hexagonal MnLaGe$_{3}$ [P6$_{3}$/mmc] by r²SCAN => magnetic moment 0.62 μB per atom